Formula  System  Functional  Remark  Result
vacant O site near the junction of SiO2 with the (001) surface of Si  0.0 Å into the Si from interface 1, total charge 0, reaction: Si-Si + NH3 → Si-NH2 + H-Si  RPBE  one path at one site in one model; the bonds that change differ from those named; may include a change elsewhere in the stack; not checked against measurements  initial-state energy, E_IS, with the lone neutral site and NH3 in the gas phase as the energy zero 0.50 eV; FS energy referenced to the separated reactants, neutral site and gas-phase NH3 1.26 eV
regular Si-O bond in the near-interface region of SiO2 on the polar surfaces of the 4H polytype of SiC (model 3)  0.2 Å into the amorphous SiO2 from interface 1, the Si face, (0001), of 4H-SiC against SiO2, total charge 0, reaction: Si-O + NH3 → Si-NH2 + H-O  DFT (r2SCAN)  one path at one site in one model; the bonds that change differ from those named; not checked against measurements  initial-state energy, E_IS, with the lone neutral site and NH3 in the gas phase as the energy zero -0.49 eV; relative energy of the transition state (zero: separated neutral site and NH3 gas molecule) 1.57 eV; FS energy referenced to the separated reactants, neutral site and gas-phase NH3 0.49 eV
regular As-As bond near the Al2O3/As-terminated GaAs(001) interface  1.0 Å into the GaAs from interface 1, the upper As-terminated (001) face of GaAs against Al2O3, total charge 0, reaction: As-As + NH3 → As-NH2 + H-As  DFT (r2SCAN)  one path at one site in one model; not checked against measurements  initial-state energy, E_IS, with the lone neutral site and NH3 in the gas phase as the energy zero -0.73 eV; relative energy of the transition state (zero: separated neutral site and NH3 gas molecule) 1.22 eV
normal Si-O bond in the near-interface region of SiO2 on the polar faces of GaN  1.3 Å into the amorphous SiO2 from interface 1, the Ga face, (0001), of GaN against SiO2, total charge 0, reaction: Si-O + NH3 → Si-NH2 + H-O  hybrid DFT (HSE06)  one path at one site in one model; the molecule starts bonded to another atom; not checked against measurements  initial-state energy, E_IS, with the lone neutral site and NH3 in the gas phase as the energy zero -1.34 eV